Calculated properties

Task: estimate the DFT-r2SCAN result for Ti substituting for Al at the Σ5 (310)[001] symmetric tilt grain boundary in RhAl with the CsCl structure (replacing Al at the most compressed boundary site, coverage of one solute atom per 0.84 nm²) (remark: not checked against measurements).
Answer: solute binding energy relative to a substitutional site in bulk RhAl, negative if bound -0.34 eV